DFT results

fluorinated (-111)-oriented slab of monoclinic ZrO2 with 18.0 × 10¹⁴ fluorine atoms per cm², reaction Zr* + 4 F* + 2 H2O(g) → Zr vacancy + ZrF2(OH)2(g) + 2 HF(g) at a top Zr atom (originally bonded to 6 F; already out on the surface, 6.4 Å from its lattice site), after surface restructuring, in a cell of 1.33 nm² | RPBE//r2SCAN+rVV10 (remark: r2SCAN+rVV10 missed its lab check on which materials etch; the surface has many rebuilt forms, and lower ones may exist; the surface is metastable, as it has a lower form) | overall reaction energy per atom removed 2.06 eV
β-ZrF4(100) with one added ZrF4 unit, reaction Zr* + 4 F* + SiI4(g) → ZrF3I(g) + SiFI3(g) at the added Zr atom (originally bonded to 6 F), surface unit cell of 1.54 nm² | HSE06-D3(BJ)//r2SCAN+rVV10 (remark: r2SCAN+rVV10 missed its lab check on which materials etch) | overall reaction energy per atom removed 1.49 eV